Computed values

HSE06 gives MgBeSe2 (space group I-42d) a theoretical band gap of 3.6 eV.